DFT results

Compound  Case  Method  Remark  Quadrupole interaction constant C_Q of the ⁷¹Ga nucleus [MHz]
low-density amorphous InGaZnO$_{4}$ (5.53 g/cm³)  Ga atom (bonded to 4 O at 1.82 to 1.86 Å), quenched, defect-free, sample ID 2  LAK on r²SCAN geometries  such values missed their lab check; a learned potential made the glass; the sign means little, as η is near 1  -12.6